First-principles data

Cu diffusion in bulk Ir / DFT-r2SCAN (remark: this method missed its lab check) / relative energy of substitutional Cu, referenced to the most stable Cu state there: 0.00 eV / excess energy of the Cu_Ir–V_Ir defect complex over the most favorable Cu state there: 1.66 eV